DFT results

At the ωB97M-V//ωB97X-D3(BJ) level, gaseous MoH4Cl shows a ground-state multiplicity of 2.